Relaxed structures from a DFT study of the gas-phase silylation BBr3 + SiH2Cl2 → BBr2SiHCl2 + HBr

They can include metastable forms and fragments. Learned potentials proposed many of the starting structures.

A free molecule (1 B, 2 Br, 2 Cl, 1 H and 1 Si atoms, singlet), relaxed in ωB97X-D3(BJ):
7
pbc="F F F"
Cl 2.215 -0.336 1.021
Si 0.309 -0.704 0.39
H -0.437 -1.323 1.503
Cl 0.35 -2.028 -1.171
B -0.533 0.963 -0.336
Br -2.41 1.157 -0.196
Br 0.507 2.27 -1.212
